Calculated properties

## elementary step CH3CH(CH3)OH* → CH3CH(CH2)OH* + H* on PF3-covered Mo(110) with 3.6 preadsorbed PF3 per nm², simulation cell of 1.12 nm² in the surface plane
rev-vdW-DF2 results
remark: this method missed its lab check on clean surfaces' barriers
ETS − EIS, with the adsorbed reactant as initial state: 0.61 eV
transition-state energy relative to that on the clean surface, both referenced to the gas phase: -0.43 eV

## InGaZnO4 in the R3m structure with 11.1% Sb occupancy of the Zn positions (dopant density 1.4×10²¹ cm⁻³), crystalline, Ga and Zn in distinct layers, ordered neutral dopants, lattice constants fixed at pristine r2SCAN values, dopant site symmetry m, SOC neglected
LAK on r2SCAN geometries results
remark: the same calculation in HSE06 missed its lab check; another form is close in energy, and other methods may prefer it
c-axis electron conductivity mass of the pristine host under equivalent rigid-band n-type doping: 0.518 m0
optical mass tensor component normal to c for undoped host bands rigidly filled to the same electron density: 0.444 m0

## anatase TiO2, Ni_Ti
r2SCAN meta-GGA results
Bader charge of the Ni atom in charge state +4: 1.60 e

## bare (111) facet of bixbyite-structured Sc2O3, reaction Sc* + Ga(CH3)3(g) → [1 Ga in Sc's place]* + Sc(CH3)3(g) at a top Sc atom (originally bonded to 5 O), lateral cell area of 1.67 nm²
r2SCAN+rVV10 results
remark: not checked against measurements
reaction energy of the conversion: 5.27 eV

## Aurivillius-phase SrBi2Ta2O9 [No. 36], Mn_Sr
HSE06 hybrid DFT results
remark: less sure for a partly filled d or f shell; the host's gap is unsure; this method missed its lab check
charge-state transition level (0/+) referenced to the VBM: 1.60 eV
donor ionization energy (0/+): 2.16 eV

## amorphous In2O3 (a-In2O3), O atom (bonded to 4 In at 2.15 to 2.32 Å), quenched structure 7, no defects
LAK on r2SCAN geometries results
remark: such values missed their lab check; a learned potential made the glass
¹⁷O quadrupole coupling constant (C_Q): -1.53 MHz

## MgO [Fm-3m], Sn on Mg's site, net spin 1 μB at charge +1 and 0 μB at charge 0
DD-r2SCAN results
remark: one charge is never the lowest (negative U); from an extrapolated curve; such barriers missed their lab check, and real ones can be far lower
ΔEb for electron capture, q = +1 (classical, from potential energy curves along the configuration coordinate): 0.45 eV

## aqueous oxidation of the Si-H bond of SiF3-H by peracetic acid with HF, 3 extra explicit H2O, preassociated etchant at 1 mol/L, multistep oxidation
PBE0-D3(BJ)/SMD//B3LYP-D4 results
remark: this method missed its lab check
effective activation Gibbs energy at 25 °C (maximum rise above the lowest preceding minimum, reactants and off-path minima included): 67.5 kJ mol⁻¹
log10 of the pseudo-first-order Eyring rate constant per bond in s⁻¹ at 25 °C and 1 mol/L preassociated etchant: 1.0

## monoclinic HfO2, (Cu_i + Sc_Hf) complex, charge -2, atom: Cu with 4 O at 1.94 to 2.43 Å, 1 Sc at 2.55 Å and 4 Hf at 2.55 to 2.84 Å, part of the defect
PBEsol ΔSCF on r2SCAN geometries results
remark: such values missed their lab check, which had only other elements
Cu 2p core-level shift with respect to Cu_Hf in the -3 charge state: 1.99 eV

## amorphous In-Ga oxide (In:Ga = 2:1), In atom (bonded to 5 O; 2.75 Å from the defect) at interstitial H (charge -1; as a hydroxyl; nearest metals Ga at 2.6 Å, In at 2.7 Å, In at 2.7 Å, In at 2.8 Å and Ga at 3.0 Å)
r2SCAN meta-GGA results
remark: not checked against measurements; a learned potential made the glass; it may ionize in a larger cell; metals trap two of the electrons, and in HSE06 such forms are almost never as stable as charge +1; without the cell's charged background, about 0.2 eV higher per unit of positive charge; with the core hole its sign may differ
In 1s binding energy shift without final-state effects, relative to the In average in the defect-free film: -0.20 eV
initial-state In 1s core-level binding energy shift relative to the same atom in the defect-free structure: 0.11 eV

## Si vacancy near the pseudomorphic Si0.5Ge0.5/Si(001) interface, depth in Si0.5Ge0.5 = 2.1 Å relative to interface 1, first-shell neighbours 1×Ge, 3×Si
HSE06 hybrid DFT results
remark: one site in one model
net magnetic moment (spin only) in charge state 0: 0.00 μB
shortest distance between Si atoms on opposite sides of the vacancy, charge state 0: 2.78 Å

## hydroxyl-terminated alpha-Al2O3(1-102) with 4.1 terminal and 4.1 bridging OH groups per square nanometer, Hf atom (bonded to 4 Cl, and to 3 O of the surface) of intact adsorbed HfCl4, adsorbed at an areal density of 0.82/nm²
r2SCAN ΔSCF on r2SCAN+rVV10 geometries results
remark: not checked against measurements; a bond of the surface opens; less sure for a transition metal in a compound
XPS chemical shift of Hf 4f7/2 vs. Hf bonded to 4 Cl in HfCl4(g): -2.20 eV
initial-state contribution to the Hf 4f7/2 core-level shift relative to Hf bonded to 4 Cl in gas-phase HfCl4: -1.10 eV
final-state component ΔE_final of the Hf 4f7/2 shift from Hf bonded to 4 Cl in HfCl4 gas: -1.10 eV

## amorphous indium gallium zinc oxide with an atomic ratio of In:Ga:Zn = 2:3:1, O atom (bonded to 1 In and 2 Ga; 2.59 Å from the defect) at interstitial H (charge -1; as H on metal; nearest metals In at 1.7 Å, In at 3.0 Å, Ga at 3.1 Å, Ga at 3.3 Å and Ga at 3.6 Å)
r2SCAN meta-GGA results
remark: such values missed their lab check; a learned potential made the glass; usually not the lowest form at this charge
¹⁷O quadrupole coupling constant (C_Q): 5.78 MHz
quadrupole asymmetry parameter η: 0.45

## V_N defect in the interface region of Al2SiO5 on GaN(0001), 4.1 Å into the GaN from interface 1, the Ga face, (0001), of GaN against Al2SiO5, total charge +1, reaction: the N vacancy + H2 → 2 H on its cations
r2SCAN meta-GGA results
remark: one path at one site in one model; the H2 is bound to the site; the start is hardly a minimum; the climb out of an intermediate well exceeds this barrier; more than one step, with one saddle converged; not checked against measurements
forward activation energy: 0.03 eV

## indium zinc oxide (amorphous, 1 In per 2 Zn), O vacancy holding one H (charge 0; as H on metal; the missing O was bonded to 1 In and 3 Zn; nearest metals Zn at 2.0 Å, Zn at 2.3 Å, Zn at 2.3 Å, In at 2.4 Å and Zn at 2.7 Å)
r2SCAN meta-GGA results
remark: not checked against measurements; a learned potential made the glass; it may ionize in a larger cell; this form is never the stable one in HSE06
standard deviation of the full EPR spectrum due to In, Ga and H hyperfine splittings: 8.3 mT
RMS field spread σB of the whole In, Ga and H EPR hyperfine pattern about its center of gravity (largest single-nucleus contribution excluded): 7.4 mT
spin-density participation ratio normalised to a cell of about 160 atoms: 0.055

## amorphous SiO2 with 4.1 OH per nm², band of the bend of OH bonded to Hf and Si (the lower in wavenumber of 2 such; one mode per cell) at the reacting site after the step (O)2HfCl2* + H2O → (O)2HfCl(OH)* + HCl (earlier: HfCl4 binds at O-H and loses Cl as HCl, then the grafted group loses Cl as HCl to another O-H), 1.5 nm² cell
DFT (PBEsol) results
remark: not checked against measurements; one small patch, and a learned potential made the glass; the product may have lower forms; less sure, as it couples to atoms that were held; rough, from few k-points
integrated IR absorption intensity per cell, summed over both in-plane polarisations: 42 km/mol

## Ga/V co-doped tetragonal ZrO2 (P42/nmc) with 3.12% Ga and 3.12% V on the cation sites, no applied stress, one SQS realization with cell contents Zr30GaVO64
DFT (PBEsol) results
remark: not checked against measurements
calculated band gap Eg (counting any defect levels): 2.50 eV

## amorphous In-Ga-Zn oxide (In:Ga:Zn = 1:3:6), O atom (bonded to 2 In and 2 Zn; 3.50 Å from the defect) at interstitial H (charge -1; as a hydroxyl; nearest metals Zn at 2.5 Å, Zn at 2.6 Å, In at 2.7 Å, In at 2.8 Å and In at 3.1 Å)
HSE06 on r2SCAN geometries results
remark: such values missed their lab check; a learned potential made the glass; metals trap two of the electrons, and in HSE06 such forms are almost never as stable as charge +1
¹⁷O quadrupole coupling constant (C_Q): -3.54 MHz

## Ni(TMEDA)Cl2* + AlH2* → Ni(TMEDA)Cl* + AlH2Cl* on Al-terminated NiAl(100), tmeda: tetramethylethylenediamine
RPBE//rev-vdW-DF2 results
remark: this method puts whole depositions too far uphill
reaction energy at infinite separation of the adsorbed species: -0.32 eV

## near-interface N_O in an a-HfO2/a-InGa3Zn2O8 stack, layer: amorphous InGa3Zn2O8, distance from interface 1: 0.1 Å, bonded atoms: 2 Hf + 1 In
HSE06 hybrid DFT results
remark: one site in one model; a metastable level; the glass itself may hold the carrier; includes a wider rearrangement of the stack; not converged with the cell's size; this method missed its lab check; includes rebonding
vertical charge transition level above the VBM of amorphous InGa3Zn2O8 (charge 0 → -1): 3.57 eV
relaxation energy after the vertical transition from charge 0 to -1: 1.41 eV
vertical charge transition level above the VBM of amorphous InGa3Zn2O8 (charge -1 → 0): 0.90 eV
relaxation energy after the vertical transition from charge -1 to 0: 1.26 eV
total mass-weighted displacement, 0/-1: 21.2 amu^½ Å

## amorphous La2Si2O7, reaction La-O + NH3 → La-NH2 + H-O of one molecule with one La-O bond, at one 2.64 Å bond picked as typical, with the attacked La bonded to 8 O, and the leaving O to 1 Si and 3 La at angles of 94°, 98° and 113° to the bond, with the molecule beside it, before it reacts
r2SCAN+rVV10 results
remark: a learned potential made the glass
La–O distance (attacked atom to leaving atom): 2.59 Å
r(La_attacked–N_molecule): 2.53 Å
d(N_molecule–H_transferred): 1.02 Å
d(O_leaving–H_transferred): 3.86 Å

## reaction Ir(MeCp)(cod)* → Ir(cyclo[CCH2CH2CHCHCH2CH2CH])(MeCp)* + H* on Ir(211) precovered with 7.7 O per nm², 1.82 nm² cell, cod: 1,5-cyclooctadiene
rev-vdW-DF2 results
remark: this method missed its lab check on clean surfaces' barriers
apparent activation energy relative to the gas-phase reactant: -0.39 eV

## tantalum arsenide (TaAs) [No. 109], isolated 1.17 nm thick (001) slab, thickness: 8 atomic layers, termination: asymmetric (Ta on top), adsorbate: F (ordered, top side only), coverage: 8.4 atoms/nm²
RPBE on rescaled r2SCAN geometries results
remark: not checked against measurements
adsorption energy per F atom relative to ½ F2 (negative = bound, no ZPE): -4.69 eV

## indium gallium zinc oxide (InGaZnO4) [No. 10], (V_In + N_O) complex, Ga and Zn ordered in rows, charge -1, spin 1/2, on the In site with 6 O at a mean 2.19 Å and the O site with 1 Ga and 3 In at a mean 2.15 Å, about C1 symmetry, nucleus: In with 5 O at 2.10 to 2.27 Å and 1 N at 2.23 Å, 2.23 Å from the atom with the most spin
DD-PBE0 on HSE06 geometries results
remark: this charge is never the stable one
CQ(¹¹⁵In): -90.6 MHz
N↑ − N↓ in the atom's Voronoi cell: -0.002 electrons